Computed values

| Formula | Space group | System | Method | Remark | Result |
|---|---|---|---|---|---|
| FeAlSi | P4/nmm | - | r2SCAN meta-GGA | - | max. atomic moment 1.36 Bohr magnetons; magnetisation μ0M 0.00 T; absolute DOS spin polarization at EF 0.00 %; energetic preference for ferromagnetism over the lowest-lying alternative ordering -15 meV per magnetic atom |
| Th2COTe | I-4m2 | - | r2SCAN+rVV10 | - | incompressibility 82 GPa |
| La3Nb2Ge2 | Pmmm | - | r2SCAN meta-GGA | - | max. atomic moment 0.41 Bohr magnetons; magnetisation μ0M 0.06 T; absolute DOS spin polarization at EF 17 % |
| SrAl2Sb2O7 | R32 | - | derived from diffusion Monte Carlo on cohesion (with LDA's fixed nodes) and from the RPA on formation and cohesion (on r2SCAN's orbitals) | - | RPA underestimate of E_coh 0.26 eV/atom |
| Ca3HfO5 | P-1 | - | r2SCAN meta-GGA | - | V/N 13.3 Å^3/atom |
| MgBeC | P4/nmm | - | HSE06 hybrid DFT | - | theoretical minimum direct band gap 2.61 eV |
| Ca5Sb3 | P6_3/mcm | - | r2SCAN+rVV10 | the magnetic order is undecided | magnetic moment 0.12 μ_B/atom |
| InCmO3 | R3c | - | r2SCAN meta-GGA | - | shear modulus 54 GPa; modulus of elasticity in tension 143 GPa |
| CeFeInCl6 | P4_2nm | - | r2SCAN+U | the magnetic order is undecided | max. atomic moment 3.64 Bohr magnetons; magnetisation μ0M 0.22 T; energetic preference for ferromagnetism over the lowest-lying alternative ordering 0.0 meV per magnetic atom |
| MgZrCu4 | F-43m | - | r2SCAN meta-GGA | - | magnetic moment 0.00 μ_B/atom |
| Sc3Ir3B | P2/c | no spin | r2SCAN meta-GGA | - | E_f -0.91 eV/atom |
| Ga2SnO3 | P2/m | - | r2SCAN+rVV10 | - | density 5.86 g/cc; signed distance to the hull of all other phases (positive above) 215 meV per atom; E_coh per atom 4.59 eV/atom; density of states at the Fermi level 0.12 per eV per atom |
| Pd5Hg3Cd5S3 | Pmmm | - | r2SCAN+rVV10 | - | E_f -0.37 eV/atom |
| CaYF5 | P2_1/c | - | r2SCAN+U | - | V/N 13.0 Å^3/atom |
| SrMo2O7 | Ama2 | - | r2SCAN meta-GGA | - | magnetic moment 0.00 μ_B/atom |
| SrCe2Se4 | I-42d | - | r2SCAN meta-GGA | not an altermagnet | current spin polarization along the optimal direction 0.00 %; largest altermagnetic band splitting 0.00 eV; average altermagnetic spin splitting 0.000 eV |
| vanadium monoselenide | P6_3/mmc | - | r2SCAN+rVV10 | - | density 5.94 g/cc; signed distance to the hull of all other phases (positive above) -112 meV per atom; E_coh per atom 4.88 eV/atom |
| NaMgScTeO6 | P2_1 | - | r2SCAN meta-GGA | - | E_f -2.37 eV/atom |
| MoMn3Si2C2 | P3m1 | - | r2SCAN meta-GGA | - | max. atomic moment 2.10 Bohr magnetons; magnetisation μ0M 0.00 T; absolute DOS spin polarization at EF 0.00 %; energetic preference for ferromagnetism over the lowest-lying alternative ordering -27 meV per magnetic atom |
| BaIrO4 | P-1 | - | r2SCAN meta-GGA | - | E_f -1.58 eV/atom |
| BaMnSbSe4 | Pnma | - | r2SCAN meta-GGA | - | V/N 29.0 Å^3/atom |
| Co4Sn5 | C2/m | no spin | r2SCAN meta-GGA | - | density 8.92 g/cc; E_coh per atom 3.79 eV/atom; density of states at the Fermi level 0.834 per eV per atom |
| NaSmUO5 | P2_1/c | - | r2SCAN meta-GGA | - | E_f -3.23 eV/atom |
| TaNb4Fe4Ge4 | I4/m | double counting: fixed, bands: pbesol, kelvin: 600 | PBEsol+DMFT at 600 K with a fixed double counting, paramagnetic | - | DMFT-calculated electronic gap of the paramagnet 0.0 eV; m*/m_band (DMFT) 2.45; γ_DMFT per f.u. 77.7 mJ/(mol K²); DMFT long-time local moment along one axis in the paramagnetic state, maximum over sites 1.25 Bohr magnetons; largest equal-time local moment along one axis in DMFT 2.13 Bohr magnetons |
| Sr4GeTe2 | I-42d | - | r2SCAN+rVV10 | - | density 4.75 g/cc; signed distance to the hull of all other phases (positive above) 39 meV per atom; E_coh per atom 3.82 eV/atom |
| Ti2In4Sn | P4/mbm | - | r2SCAN meta-GGA | - | magnetic moment 0.00 μ_B/atom |
| BaAg4O3 | Pbcm | - | r2SCAN+rVV10 | - | magnetic moment 0.00 μ_B/atom |
| Cs2BaTe2O8 | Cm | - | AFQMC on cohesion (with the RPA's size correction) | - | E_coh (AFQMC) 4.04 eV/atom; relative correlation contribution to the cohesive energy 53 % |
| K2NaNi3O6 | P-1 | - | r2SCAN meta-GGA | - | E_f -1.32 eV/atom |
| CsRuO4(O2)Cl | P-1 | - | r2SCAN meta-GGA | - | E_f -0.86 eV/atom |
| TiCr2Ga | Fm-3m | - | GGA-PBEsol | - | max. atomic moment 1.99 Bohr magnetons; magnetisation μ0M 0.00 T; absolute DOS spin polarization at EF 0.00 %; energetic preference for ferromagnetism over the lowest-lying alternative ordering -96 meV per magnetic atom |
| Ba3Sr2Pb2Te4 | R-3m | - | optB86b-vdW | - | E_f -1.44 eV/atom |